According to LDA, PtNiSi2 in Pmc21 (+1% biaxial strain in the (010) plane) has a largest Si–ligand distance in the first coordination shell of 2.765 Å and a relative change in the (010) interplanar spacing of -0.962 %.